## Ga2Al2N3P (R3m)
PBEsol results
D(E) averaged from about 0.2 eV below to about 0.2 eV above EF: 0.100 states/eV per atom
polycrystalline shear modulus in the Voigt-Reuss-Hill approximation: 64.49 GPa
Young's modulus (Voigt–Reuss–Hill average): 168.0 GPa
elastic stiffness c11: 231.8 GPa
elastic stiffness c12: 72.00 GPa
elastic stiffness c13: 95.67 GPa